Q: What does PBEsol+SOC give for PtNi3Sc2 (space group R-3m, rhombohedral)?
A: The DOS within ~0.2 eV of E_F is 0.762 states/eV per atom.

Q: What does LDA (VWN) give for AgCaSrBa2 (space group P4/mmm, tetragonal)?
A: The DOS within ~0.2 eV of E_F is 0.942 states/eV per atom.

Q: What does DFT (r2SCAN) give for Ni2SnSb (space group R-3m) (on the lattice of Au2SnSb)?
A: The DOS within ~0.2 eV of E_F is 0.669 states/eV per atom and the ⟨v_F⟩ is 5.427 10⁵ m/s.

Q: What does hybrid DFT (HSE06) give for ZnIrMg (space group Imma, orthorhombic)?
A: The DOS within ~0.2 eV of E_F is 0.373 states/eV per atom.

Task: estimate the DFT (PBEsol) result for TaMoN (space group P4/nmm, tetragonal) (in the unit cell of ZrTaN).
Answer: DOS within ~0.2 eV of E_F 0.635 states/eV per atom, direction-averaged ω_p 4.394 eV, Drude ħω_p (ab-plane component) 4.641 eV, free-carrier plasma energy in the c direction 3.854 eV, orientation-averaged ρλ product 10.89 10⁻¹⁶ Ω m² and basal-plane ρλ 9.793 10⁻¹⁶ Ω m²

Task: estimate the DFT (r2SCAN) result for CoNiIr4 (space group P4/mmm).
Answer: DOS within ~0.2 eV of E_F 1.095 states/eV per atom, spin polarization near E_F -1.62 % and max. atomic spin moment m_s 1.846 μ_B

Task: estimate the DFT (LDA) result for NiSc (space group Pm-3m, cubic).
Answer: DOS within ~0.2 eV of E_F 0.643 states/eV per atom and ⟨v_F⟩ 5.973 10⁵ m/s

Q: What does SCAN+rVV10 give for SrMg2Si2 (space group I4/mmm) (on the lattice of BaMg2Si2)?
A: The DOS within ~0.2 eV of E_F is 0.210 states/eV per atom.

Q: What does DFT (r2SCAN) give for AgNi (space group Pm-3m)?
A: The DOS within ~0.2 eV of E_F is 1.332 states/eV per atom, the ⟨v_F⟩ is 2.288 10⁵ m/s, the spin polarization near E_F is -79.39 % and the max. atomic spin moment m_s is 0.319 μ_B.

Q: What does DFT (r2SCAN) give for NbWC2 (space group Amm2, orthorhombic)?
A: The DOS within ~0.2 eV of E_F is 0.587 states/eV per atom.

Q: What does BLYP give for CdTi4C2P (space group P-6m2, hexagonal)?
A: The DOS within ~0.2 eV of E_F is 0.698 states/eV per atom.

Q: What does PBEsol+SOC give for GeSnS2Te2 (space group P3m1, trigonal)?
A: The DOS within ~0.2 eV of E_F is 0.412 states/eV per atom.